First-principles data

Calculations on an O atom (neighbours Zn at 2.00 Å (which has 4 O), In at 2.09 Å (4 O), Zn at 2.11 Å (4 O), In at 2.30 Å (6 O); 2.69 Å from the defect) at an O vacancy (charge +2; the missing O was bonded to 2 In and 2 Zn; nearest metals Zn at 2.1 Å, In at 2.2 Å, In at 2.3 Å, Zn at 2.4 Å and Zn at 3.2 Å) in amorphous In-Ga-Zn oxide (In:Ga:Zn = 5:1:6) (1 eV broadening, energy scale calibrated to ZnO's measured peak) with r2SCAN with half a core hole (remark: such values missed their lab check; a learned potential made the glass) yield a rising-edge energy at 0.25 Mb in the O K-edge absorption spectrum of 531.16 eV, a centroid energy of the O K-edge absorption spectrum between 528 and 548 eV of 538.30 eV and an E_peak of the O K-edge absorption (single peak) of 534.2 eV.

Calculations on an O atom (neighbours Ga at 1.83 Å (which has 4 O), In at 2.13 Å (5 O), In at 2.16 Å (5 O)) in amorphous oxide with a metal composition of In:Ga:Zn = 2:1:1 (non-defective cell, melt-quench realization 7, spectrum broadened by 1 eV, photon energies calibrated using the experimental ZnO peak) with r2SCAN with half a core hole (remark: such values missed their lab check; a learned potential made the glass) yield a rising-edge energy at 0.25 Mb in the O K-edge absorption spectrum of 531.90 eV, a centroid energy of the O K-edge absorption spectrum between 528 and 548 eV of 538.74 eV, an O K-edge NEXAFS peak position (1st of 4) of 533.7 eV, a photon energy of O K-edge absorption peak 2 of 4 of 536.1 eV, an energy of the 3rd of 4 peaks in the O K-edge XAS spectrum of 538.1 eV and an O K-edge NEXAFS peak position (4th of 4) of 545.2 eV.

Calculations on an O atom (neighbours Zn at 1.96 Å (which has 4 O), Zn at 1.98 Å (4 O), In at 2.14 Å (5 O), In at 2.46 Å (5 O); 3.73 Å from the defect) at an O vacancy (charge +2; the missing O was bonded to 5 Zn; nearest metals Zn at 2.0 Å, Zn at 2.1 Å, Zn at 2.1 Å, Zn at 2.5 Å and Zn at 2.5 Å) in amorphous indium zinc oxide with an atomic In:Zn ratio of 1:2 (spectral broadening 1 eV, measured ZnO peak used as the energy calibration standard) with LAK with a full core hole on r2SCAN geometries (remark: such values missed their lab check; a learned potential made the glass; includes a lasting rearrangement of the glass) yield a rising-edge energy at 0.25 Mb in the O K-edge absorption spectrum of 531.46 eV, a centroid energy of the O K-edge absorption spectrum between 528 and 548 eV of 538.07 eV, an O K-edge NEXAFS peak position (1st of 2) of 532.8 eV and a photon energy of O K-edge absorption peak 2 of 2 of 538.0 eV.

Calculations on an O atom (neighbours Ga at 1.82 Å (which has 4 O), Zn at 1.94 Å (4 O), Zn at 1.96 Å (4 O)) in amorphous gallium zinc oxide with an atomic Ga:Zn ratio of 1:5 (non-defective cell, melt-quench realization 7, spectrum broadened by 1 eV, photon energies calibrated using the experimental ZnO peak) with r2SCAN with half a core hole (remark: such values missed their lab check; a learned potential made the glass) yield a rising-edge energy at 0.25 Mb in the O K-edge absorption spectrum of 532.07 eV, a centroid energy of the O K-edge absorption spectrum between 528 and 548 eV of 538.92 eV, an O K-edge NEXAFS peak position (1st of 3) of 534.3 eV, a photon energy of O K-edge absorption peak 2 of 3 of 537.1 eV and an energy of the 3rd of 3 peaks in the O K-edge XAS spectrum of 545.7 eV.

With LAK with a full core hole on r2SCAN geometries, we obtain for an O atom (neighbours In at 2.04 Å (which has 6 O), In at 2.07 Å (5 O), In at 2.12 Å (6 O); 2.58 Å from the defect) at an O vacancy (charge 0; the missing O was bonded to 3 In and 1 Ga; nearest metals Ga at 1.6 Å, In at 2.0 Å, In at 2.6 Å, In at 2.6 Å and In at 3.6 Å) in amorphous oxide with a metal composition of In:Ga:Zn = 3:2:1 (spectral broadening 1 eV, measured ZnO peak used as the energy calibration standard) (remark: such values missed their lab check; a learned potential made the glass) a rising-edge energy at 0.25 Mb in the O K-edge absorption spectrum of 531.09 eV, a centroid energy of the O K-edge absorption spectrum between 528 and 548 eV of 538.33 eV, an O K-edge NEXAFS peak position (1st of 2) of 532.8 eV and a photon energy of O K-edge absorption peak 2 of 2 of 538.9 eV.

With r2SCAN with a full core hole, we obtain for an O atom (neighbours Zn at 1.95 Å (which has 4 O), In at 2.09 Å (6 O), In at 2.11 Å (6 O)) in amorphous indium zinc oxide with an atomic In:Zn ratio of 2:1 (non-defective cell, melt-quench realization 2, spectrum broadened by 1 eV, photon energies calibrated using the experimental ZnO peak) (remark: such values missed their lab check; a learned potential made the glass) a rising-edge energy at 0.25 Mb in the O K-edge absorption spectrum of 530.93 eV, a centroid energy of the O K-edge absorption spectrum between 528 and 548 eV of 538.60 eV, an O K-edge NEXAFS peak position (1st of 5) of 532.5 eV, a photon energy of O K-edge absorption peak 2 of 5 of 536.6 eV, an energy of the 3rd of 5 peaks in the O K-edge XAS spectrum of 538.8 eV and an O K-edge NEXAFS peak position (4th of 5) of 541.4 eV.

With LAK with a full core hole on r2SCAN geometries, we obtain for an O atom (neighbours Ga at 1.89 Å (which has 4 O), Ga at 1.95 Å (5 O), Ga at 2.13 Å (5 O), In at 2.64 Å (6 O); 1.8 Å from the defect) at an O vacancy (charge +2; the missing O was bonded to 3 Ga; nearest metals Ga at 1.9 Å, Ga at 1.9 Å, Ga at 2.0 Å, Ga at 3.5 Å and Ga at 3.6 Å) in amorphous indium gallium oxide with an atomic In:Ga ratio of 1:5 (spectral broadening 1 eV, measured ZnO peak used as the energy calibration standard) (remark: such values missed their lab check; a learned potential made the glass) a rising-edge energy at 0.25 Mb in the O K-edge absorption spectrum of 532.39 eV, a centroid energy of the O K-edge absorption spectrum between 528 and 548 eV of 538.28 eV, an O K-edge NEXAFS peak position (1st of 3) of 534.1 eV, a photon energy of O K-edge absorption peak 2 of 3 of 538.8 eV and an energy of the 3rd of 3 peaks in the O K-edge XAS spectrum of 546.8 eV.

With r2SCAN with a full core hole, we obtain for an O atom (neighbours Zn at 1.98 Å (which has 4 O), Zn at 2.00 Å (4 O), In at 2.10 Å (4 O), In at 2.39 Å (6 O)) in amorphous indium zinc oxide with an atomic In:Zn ratio of 1:1 (non-defective cell, melt-quench realization 6, spectrum broadened by 1 eV, photon energies calibrated using the experimental ZnO peak) (remark: such values missed their lab check; a learned potential made the glass) a rising-edge energy at 0.25 Mb in the O K-edge absorption spectrum of 531.74 eV, a centroid energy of the O K-edge absorption spectrum between 528 and 548 eV of 538.47 eV, an O K-edge NEXAFS peak position (1st of 4) of 533.9 eV, a photon energy of O K-edge absorption peak 2 of 4 of 535.7 eV, an energy of the 3rd of 4 peaks in the O K-edge XAS spectrum of 538.4 eV and an O K-edge NEXAFS peak position (4th of 4) of 547.2 eV.

Calculations on a random O atom in amorphous oxide with a metal composition of In:Ga:Zn = 1:1:4 (in the absence of defects) with r2SCAN with a full core hole (remark: such values missed their lab check; a learned potential made the glass) yield an average O K-edge XAS onset for the 3 atoms with 2 In and 2 Zn nearest neighbors (σ_abs = 0.25 Mb, 1 eV broadening, calibrated against the measured peak of ZnO) of 531.67 eV, an O K-edge onset for O bonded to 1 In + 2 Ga + 1 Zn (σ = 0.25 Mb, 1 eV broadening, calibrated to expt. ZnO peak, avg. of 3 sites) of 532.46 eV, an O K-edge onset for O bonded to 1 In + 1 Ga + 1 Zn (σ = 0.25 Mb, 1 eV broadening, calibrated to expt. ZnO peak, avg. of 6 sites) of 531.92 eV and an O K-edge onset for O bonded to 1 In + 1 Ga + 2 Zn (σ = 0.25 Mb, 1 eV broadening, calibrated to expt. ZnO peak, avg. of 4 sites) of 532.13 eV.

With r2SCAN with half a core hole, we obtain for an O atom (neighbours Ga at 1.84 Å (which has 4 O), Ga at 1.89 Å (4 O), Zn at 2.03 Å (4 O)) in amorphous gallium zinc oxide with an atomic Ga:Zn ratio of 1:1 (non-defective cell, melt-quench realization 8, spectrum broadened by 1 eV, photon energies calibrated using the experimental ZnO peak) (remark: such values missed their lab check; a learned potential made the glass) a rising-edge energy at 0.25 Mb in the O K-edge absorption spectrum of 532.65 eV, a centroid energy of the O K-edge absorption spectrum between 528 and 548 eV of 538.97 eV, an O K-edge NEXAFS peak position (1st of 3) of 534.9 eV, a photon energy of O K-edge absorption peak 2 of 3 of 538.2 eV and an energy of the 3rd of 3 peaks in the O K-edge XAS spectrum of 542.0 eV.

With LAK with a full core hole on r2SCAN geometries, we obtain for an O atom (neighbours Ga at 1.84 Å (which has 4 O), Ga at 1.89 Å (4 O), Zn at 2.01 Å (5 O)) in amorphous oxide with a metal composition of In:Ga:Zn = 1:3:6 (non-defective cell, melt-quench realization 5, spectrum broadened by 1 eV, photon energies calibrated using the experimental ZnO peak) (remark: such values missed their lab check; a learned potential made the glass) a rising-edge energy at 0.25 Mb in the O K-edge absorption spectrum of 532.19 eV, a centroid energy of the O K-edge absorption spectrum between 528 and 548 eV of 538.54 eV, an O K-edge NEXAFS peak position (1st of 3) of 536.2 eV, a photon energy of O K-edge absorption peak 2 of 3 of 537.9 eV and an energy of the 3rd of 3 peaks in the O K-edge XAS spectrum of 542.2 eV.

Calculations on an O atom (neighbours Ga at 1.81 Å (which has 4 O), Ga at 1.82 Å (5 O), Ga at 2.09 Å (6 O)) in amorphous Ga2O3 (defect-free, quenched sample 8, 1 eV broadening, energy scale calibrated to ZnO's measured peak) with LAK with a full core hole on r2SCAN geometries (remark: such values missed their lab check; a learned potential made the glass) yield a rising-edge energy at 0.25 Mb in the O K-edge absorption spectrum of 532.43 eV, a centroid energy of the O K-edge absorption spectrum between 528 and 548 eV of 539.06 eV, an O K-edge NEXAFS peak position (1st of 3) of 534.8 eV, a photon energy of O K-edge absorption peak 2 of 3 of 538.5 eV and an energy of the 3rd of 3 peaks in the O K-edge XAS spectrum of 543.5 eV.

With r2SCAN with half a core hole, we obtain for an O atom (neighbours Ga at 1.84 Å (which has 4 O), Zn at 2.02 Å (4 O), In at 2.04 Å (5 O)) in amorphous In-Ga-Zn oxide (In:Ga:Zn = 2:3:1) (defect-free, quenched sample 1, 1 eV broadening, energy scale calibrated to ZnO's measured peak) (remark: such values missed their lab check; a learned potential made the glass) a rising-edge energy at 0.25 Mb in the O K-edge absorption spectrum of 531.63 eV, a centroid energy of the O K-edge absorption spectrum between 528 and 548 eV of 539.21 eV, an O K-edge NEXAFS peak position (1st of 3) of 535.0 eV, a photon energy of O K-edge absorption peak 2 of 3 of 539.5 eV and an energy of the 3rd of 3 peaks in the O K-edge XAS spectrum of 543.9 eV.

With LAK with a full core hole on r2SCAN geometries, we obtain for an O atom (neighbours Ga at 1.81 Å (which has 4 O), Zn at 1.99 Å (4 O), In at 2.17 Å (5 O); 2.47 Å from the defect) at an O vacancy (charge +2; the missing O was bonded to 2 In, 1 Ga and 1 Zn; nearest metals Zn at 2.3 Å, In at 2.5 Å, In at 2.7 Å, Ga at 2.9 Å and In at 3.1 Å) in amorphous oxide with a metal composition of In:Ga:Zn = 3:1:1 (spectral broadening 1 eV, measured ZnO peak used as the energy calibration standard) (remark: such values missed their lab check; a learned potential made the glass) a rising-edge energy at 0.25 Mb in the O K-edge absorption spectrum of 531.62 eV, a centroid energy of the O K-edge absorption spectrum between 528 and 548 eV of 538.58 eV, an O K-edge NEXAFS peak position (1st of 4) of 533.1 eV, a photon energy of O K-edge absorption peak 2 of 4 of 537.0 eV, an energy of the 3rd of 4 peaks in the O K-edge XAS spectrum of 538.8 eV and an O K-edge NEXAFS peak position (4th of 4) of 546.4 eV.

Calculations on an O atom (neighbours In at 2.15 Å (which has 5 O), In at 2.16 Å (6 O), In at 2.18 Å (6 O), In at 2.42 Å (5 O); 2.75 Å from the defect) at an O vacancy (charge 0; the missing O was bonded to 4 In; nearest metals In at 1.8 Å, In at 1.9 Å, In at 2.2 Å, In at 2.9 Å and In at 3.5 Å) in In2O3 (amorphous) (spectral broadening 1 eV, measured ZnO peak used as the energy calibration standard) with r2SCAN with half a core hole (remark: such values missed their lab check; a learned potential made the glass; it may ionize in a larger cell) yield a rising-edge energy at 0.25 Mb in the O K-edge absorption spectrum of 531.01 eV, a centroid energy of the O K-edge absorption spectrum between 528 and 548 eV of 538.18 eV, an O K-edge NEXAFS peak position (1st of 2) of 533.2 eV and a photon energy of O K-edge absorption peak 2 of 2 of 538.8 eV.

Calculations on an O atom (neighbours Ga at 1.93 Å (which has 6 O), Ga at 2.02 Å (5 O), In at 2.22 Å (6 O), In at 2.23 Å (6 O); 3.0 Å from the defect) at an O vacancy (charge +2; the missing O was bonded to 2 In and 1 Ga; nearest metals Ga at 2.0 Å, In at 2.2 Å, In at 2.6 Å, In at 3.0 Å and Ga at 3.4 Å) in amorphous indium gallium oxide with an atomic In:Ga ratio of 2:1 (spectral broadening 1 eV, measured ZnO peak used as the energy calibration standard) with LAK with a full core hole on r2SCAN geometries (remark: such values missed their lab check; a learned potential made the glass) yield a rising-edge energy at 0.25 Mb in the O K-edge absorption spectrum of 531.91 eV, a centroid energy of the O K-edge absorption spectrum between 528 and 548 eV of 538.75 eV, an O K-edge NEXAFS peak position (1st of 3) of 533.0 eV, a photon energy of O K-edge absorption peak 2 of 3 of 534.4 eV and an energy of the 3rd of 3 peaks in the O K-edge XAS spectrum of 539.6 eV.

Calculations on the O atom (of those within 4 Å) whose 1s level changes most at an O vacancy (charge 0) in amorphous In-Ga-Zn oxide (In:Ga:Zn = 4:2:3) with r2SCAN with a full core hole (remark: such values missed their lab check; a learned potential made the glass; some sites may ionize in a larger cell; some sites include a lasting rearrangement of the glass) yield an O K-edge onset for O bonded to 1 In + 1 Ga + 1 Zn (σ = 0.25 Mb, 1 eV broadening, calibrated to expt. ZnO peak, avg. of 4 sites) of 531.59 eV, an O K-edge NEXAFS centroid position (528 to 548 eV, broadened by 1 eV, energy axis calibrated on the experimental ZnO peak, mean of 23 absorbing sites) of 538.49 eV, a lowest O K-edge XAS centroid among 23 sites (528–548 eV window, 1 eV broadening, aligned to the experimental peak of ZnO) of 538.00 eV, an O K-edge XANES centroid energy (max. of 23 sites, range 528–548 eV, broadening 1 eV, calibrated to the expt. ZnO peak) of 538.97 eV, a site-to-site scatter of the normalized first moment of the O K-edge absorption spectrum (1σ, 23 sites) of 0.25 eV and a site-averaged O K-edge XANES centroid for O coordinated by 2 In + 1 Ga + 1 Zn (3 sites, range 528–548 eV, broadening 1 eV, aligned to the experimental ZnO peak) of 538.58 eV.

With r2SCAN with a full core hole, we obtain for an O atom (neighbours Ga at 1.78 Å (which has 4 O), Ga at 1.79 Å (5 O); 2.93 Å from the defect) at an O vacancy (charge 0; the missing O was bonded to 3 Ga; nearest metals Ga at 1.4 Å, Ga at 1.5 Å, Ga at 2.1 Å, Ga at 3.2 Å and Ga at 3.3 Å) in amorphous gallium zinc oxide with an atomic Ga:Zn ratio of 5:1 (spectral broadening 1 eV, measured ZnO peak used as the energy calibration standard) (remark: such values missed their lab check; a learned potential made the glass) a rising-edge energy at 0.25 Mb in the O K-edge absorption spectrum of 531.52 eV, a centroid energy of the O K-edge absorption spectrum between 528 and 548 eV of 538.72 eV, an O K-edge NEXAFS peak position (1st of 3) of 533.6 eV, a photon energy of O K-edge absorption peak 2 of 3 of 537.9 eV and an energy of the 3rd of 3 peaks in the O K-edge XAS spectrum of 545.0 eV.

Calculations on an O atom (neighbours Ga at 1.85 Å (which has 4 O), Zn at 1.99 Å (4 O), Zn at 2.00 Å (4 O), In at 2.44 Å (5 O); 1.94 Å from the defect) at an O vacancy (charge +2; the missing O was bonded to 1 In and 2 Zn; nearest metals Zn at 2.0 Å, In at 2.2 Å, Zn at 2.4 Å, Ga at 2.7 Å and Ga at 2.7 Å) in amorphous InGaZnO4 (1 eV broadening, energy scale calibrated to ZnO's measured peak) with r2SCAN with a full core hole (remark: such values missed their lab check; a learned potential made the glass) yield a rising-edge energy at 0.25 Mb in the O K-edge absorption spectrum of 532.22 eV, a centroid energy of the O K-edge absorption spectrum between 528 and 548 eV of 538.43 eV, an O K-edge NEXAFS peak position (1st of 2) of 535.0 eV and a photon energy of O K-edge absorption peak 2 of 2 of 541.0 eV.

Calculations on an O atom (neighbours Ga at 1.99 Å (which has 5 O), Ga at 2.00 Å (5 O), In at 2.11 Å (5 O)) in amorphous oxide with a metal composition of In:Ga:Zn = 1:4:1 (non-defective cell, melt-quench realization 8, spectrum broadened by 1 eV, photon energies calibrated using the experimental ZnO peak) with LAK with a full core hole on r2SCAN geometries (remark: such values missed their lab check; a learned potential made the glass) yield a rising-edge energy at 0.25 Mb in the O K-edge absorption spectrum of 531.72 eV, a centroid energy of the O K-edge absorption spectrum between 528 and 548 eV of 538.61 eV, an O K-edge NEXAFS peak position (1st of 4) of 533.1 eV, a photon energy of O K-edge absorption peak 2 of 4 of 534.4 eV, an energy of the 3rd of 4 peaks in the O K-edge XAS spectrum of 538.4 eV and an O K-edge NEXAFS peak position (4th of 4) of 541.9 eV.

With LAK with a full core hole on r2SCAN geometries, we obtain for an O atom (neighbours Zn at 1.95 Å (which has 4 O), Zn at 2.02 Å (4 O), In at 2.14 Å (5 O), In at 2.35 Å (5 O)) in amorphous oxide with a metal composition of In:Ga:Zn = 2:1:3 (non-defective cell, melt-quench realization 2, spectrum broadened by 1 eV, photon energies calibrated using the experimental ZnO peak) (remark: such values missed their lab check; a learned potential made the glass) a rising-edge energy at 0.25 Mb in the O K-edge absorption spectrum of 531.95 eV, a centroid energy of the O K-edge absorption spectrum between 528 and 548 eV of 538.14 eV, an O K-edge NEXAFS peak position (1st of 2) of 533.7 eV and a photon energy of O K-edge absorption peak 2 of 2 of 540.7 eV.

Calculations on an O atom (neighbours Ga at 1.89 Å (which has 4 O), Ga at 1.91 Å (4 O), Ga at 1.96 Å (5 O); 2.47 Å from the defect) at an O vacancy (charge +2; the missing O was bonded to 3 Ga; nearest metals Ga at 2.2 Å, Ga at 2.2 Å, Ga at 2.8 Å, Ga at 3.3 Å and Zn at 3.4 Å) in amorphous Ga-Zn oxide (Ga:Zn = 2:1) (1 eV broadening, energy scale calibrated to ZnO's measured peak) with r2SCAN with a full core hole (remark: such values missed their lab check; a learned potential made the glass; includes a lasting rearrangement of the glass) yield a rising-edge energy at 0.25 Mb in the O K-edge absorption spectrum of 532.05 eV, a centroid energy of the O K-edge absorption spectrum between 528 and 548 eV of 539.00 eV, an O K-edge NEXAFS peak position (1st of 3) of 534.6 eV, a photon energy of O K-edge absorption peak 2 of 3 of 537.9 eV and an energy of the 3rd of 3 peaks in the O K-edge XAS spectrum of 541.6 eV.

Calculations on an O atom (neighbours In at 2.05 Å (which has 5 O), In at 2.08 Å (5 O), Zn at 2.22 Å (5 O)) in amorphous In-Ga-Zn oxide (In:Ga:Zn = 1:3:2) (defect-free, quenched sample 7, 1 eV broadening, energy scale calibrated to ZnO's measured peak) with r2SCAN with half a core hole (remark: such values missed their lab check; a learned potential made the glass) yield a rising-edge energy at 0.25 Mb in the O K-edge absorption spectrum of 530.30 eV, a centroid energy of the O K-edge absorption spectrum between 528 and 548 eV of 538.01 eV, an O K-edge NEXAFS peak position (1st of 2) of 531.9 eV and a photon energy of O K-edge absorption peak 2 of 2 of 537.2 eV.

Calculations on an O atom (neighbours In at 2.07 Å (which has 6 O), In at 2.07 Å (6 O), In at 2.15 Å (6 O)) in amorphous In-Zn oxide (In:Zn = 5:1) (defect-free, quenched sample 2, 1 eV broadening, energy scale calibrated to ZnO's measured peak) with LAK with a full core hole on r2SCAN geometries (remark: such values missed their lab check; a learned potential made the glass) yield a rising-edge energy at 0.25 Mb in the O K-edge absorption spectrum of 531.42 eV, a centroid energy of the O K-edge absorption spectrum between 528 and 548 eV of 537.98 eV, an O K-edge NEXAFS peak position (1st of 4) of 533.7 eV, a photon energy of O K-edge absorption peak 2 of 4 of 537.7 eV, an energy of the 3rd of 4 peaks in the O K-edge XAS spectrum of 540.2 eV and an O K-edge NEXAFS peak position (4th of 4) of 543.3 eV.

Calculations on a hydroxyl's O at interstitial H (charge +1) in amorphous oxide with a metal composition of In:Ga:Zn = 2:1:2 with r2SCAN with a full core hole (remark: such values missed their lab check; a learned potential made the glass; some sites aren't minima in HSE06; some sites include a lasting rearrangement of the glass) yield an average O K-edge XAS onset for the 6 atoms with 2 In and 1 Zn nearest neighbors (σ_abs = 0.25 Mb, 1 eV broadening, calibrated against the measured peak of ZnO) of 533.29 eV, an average O K-edge XAS onset for the 4 atoms with 1 In and 1 Zn nearest neighbors (σ_abs = 0.25 Mb, 1 eV broadening, calibrated against the measured peak of ZnO) of 533.34 eV, an average O K-edge XAS onset for the 4 atoms with 1 In and 2 Zn nearest neighbors (σ_abs = 0.25 Mb, 1 eV broadening, calibrated against the measured peak of ZnO) of 533.62 eV, an O K-edge NEXAFS centroid position (528 to 548 eV, broadened by 1 eV, energy axis calibrated on the experimental ZnO peak, mean of 28 absorbing sites) of 539.42 eV, a lowest O K-edge XAS centroid among 28 sites (528–548 eV window, 1 eV broadening, aligned to the experimental peak of ZnO) of 538.82 eV and an O K-edge XANES centroid energy (max. of 28 sites, range 528–548 eV, broadening 1 eV, calibrated to the expt. ZnO peak) of 539.94 eV.

With r2SCAN with a full core hole, we obtain for an O atom (neighbours Ga at 1.90 Å (which has 5 O), Zn at 2.05 Å (4 O), Zn at 2.06 Å (4 O), In at 2.16 Å (7 O)) in amorphous oxide with a metal composition of In:Ga:Zn = 4:1:1 (non-defective cell, melt-quench realization 6, spectrum broadened by 1 eV, photon energies calibrated using the experimental ZnO peak) (remark: such values missed their lab check; a learned potential made the glass) a rising-edge energy at 0.25 Mb in the O K-edge absorption spectrum of 532.06 eV, a centroid energy of the O K-edge absorption spectrum between 528 and 548 eV of 538.67 eV, an O K-edge NEXAFS peak position (1st of 5) of 533.6 eV, a photon energy of O K-edge absorption peak 2 of 5 of 536.0 eV, an energy of the 3rd of 5 peaks in the O K-edge XAS spectrum of 539.3 eV and an O K-edge NEXAFS peak position (4th of 5) of 541.6 eV.

With r2SCAN with half a core hole, we obtain for an O atom (neighbours Ga at 1.90 Å (which has 4 O), Zn at 1.94 Å (4 O), Ga at 2.06 Å (5 O), In at 2.41 Å (5 O)) in amorphous oxide with a metal composition of In:Ga:Zn = 1:1:2 (non-defective cell, melt-quench realization 8, spectrum broadened by 1 eV, photon energies calibrated using the experimental ZnO peak) (remark: such values missed their lab check; a learned potential made the glass) a rising-edge energy at 0.25 Mb in the O K-edge absorption spectrum of 532.35 eV, a centroid energy of the O K-edge absorption spectrum between 528 and 548 eV of 538.74 eV, an O K-edge NEXAFS peak position (1st of 3) of 535.7 eV, a photon energy of O K-edge absorption peak 2 of 3 of 537.7 eV and an energy of the 3rd of 3 peaks in the O K-edge XAS spectrum of 544.9 eV.

Calculations on an O atom (neighbours Zn at 2.02 Å (which has 5 O), Zn at 2.05 Å (5 O), In at 2.20 Å (6 O), In at 2.26 Å (5 O)) in amorphous In-Zn oxide (In:Zn = 1:5) (defect-free, quenched sample 2, 1 eV broadening, energy scale calibrated to ZnO's measured peak) with r2SCAN with a full core hole (remark: such values missed their lab check; a learned potential made the glass) yield a rising-edge energy at 0.25 Mb in the O K-edge absorption spectrum of 531.40 eV, a centroid energy of the O K-edge absorption spectrum between 528 and 548 eV of 538.38 eV, an O K-edge NEXAFS peak position (1st of 2) of 534.3 eV and a photon energy of O K-edge absorption peak 2 of 2 of 538.9 eV.

With r2SCAN with a full core hole, we obtain for an O atom (neighbours Ga at 1.87 Å (which has 4 O), Zn at 1.98 Å (4 O), Zn at 2.00 Å (4 O), Zn at 2.09 Å (4 O)) in amorphous gallium zinc oxide with an atomic Ga:Zn ratio of 1:2 (non-defective cell, melt-quench realization 2, spectrum broadened by 1 eV, photon energies calibrated using the experimental ZnO peak) (remark: such values missed their lab check; a learned potential made the glass) a rising-edge energy at 0.25 Mb in the O K-edge absorption spectrum of 532.63 eV, a centroid energy of the O K-edge absorption spectrum between 528 and 548 eV of 538.52 eV, an O K-edge NEXAFS peak position (1st of 2) of 534.3 eV and a photon energy of O K-edge absorption peak 2 of 2 of 537.4 eV.

Calculations on an O atom (neighbours Ga at 1.82 Å (which has 4 O), Ga at 1.88 Å (4 O), In at 2.15 Å (5 O)) in amorphous oxide with a metal composition of In:Ga:Zn = 1:2:1 (non-defective cell, melt-quench realization 7, spectrum broadened by 1 eV, photon energies calibrated using the experimental ZnO peak) with LAK with a full core hole on r2SCAN geometries (remark: such values missed their lab check; a learned potential made the glass) yield a rising-edge energy at 0.25 Mb in the O K-edge absorption spectrum of 532.20 eV, a centroid energy of the O K-edge absorption spectrum between 528 and 548 eV of 538.65 eV, an O K-edge NEXAFS peak position (1st of 4) of 533.4 eV, a photon energy of O K-edge absorption peak 2 of 4 of 537.1 eV, an energy of the 3rd of 4 peaks in the O K-edge XAS spectrum of 540.1 eV and an O K-edge NEXAFS peak position (4th of 4) of 545.0 eV.

Calculations on an O atom (neighbours Ga at 1.84 Å (which has 4 O), Ga at 1.91 Å (4 O), Ga at 1.94 Å (3 O); 2.43 Å from the defect) at an O vacancy (charge 0; the missing O was bonded to 2 In and 1 Ga; nearest metals Ga at 1.4 Å, In at 2.1 Å, In at 2.5 Å, Ga at 2.9 Å and Ga at 3.3 Å) in amorphous indium gallium oxide with an atomic In:Ga ratio of 1:2 (spectral broadening 1 eV, measured ZnO peak used as the energy calibration standard) with r2SCAN with half a core hole (remark: such values missed their lab check; a learned potential made the glass) yield a rising-edge energy at 0.25 Mb in the O K-edge absorption spectrum of 532.93 eV, a centroid energy of the O K-edge absorption spectrum between 528 and 548 eV of 539.02 eV and an E_peak of the O K-edge absorption (single peak) of 537.3 eV.

With r2SCAN with half a core hole, we obtain for an O atom (neighbours In at 2.10 Å (which has 5 O), In at 2.14 Å (5 O), In at 2.18 Å (5 O); 2.86 Å from the defect) at an O vacancy (charge +2; the missing O was bonded to 4 In; nearest metals In at 2.2 Å, In at 2.4 Å, In at 2.7 Å, In at 2.7 Å and In at 3.3 Å) in amorphous indium gallium oxide with an atomic In:Ga ratio of 3:1 (spectral broadening 1 eV, measured ZnO peak used as the energy calibration standard) (remark: such values missed their lab check; a learned potential made the glass; includes a lasting rearrangement of the glass) a rising-edge energy at 0.25 Mb in the O K-edge absorption spectrum of 530.55 eV, a centroid energy of the O K-edge absorption spectrum between 528 and 548 eV of 538.05 eV, an O K-edge NEXAFS peak position (1st of 2) of 532.4 eV and a photon energy of O K-edge absorption peak 2 of 2 of 539.5 eV.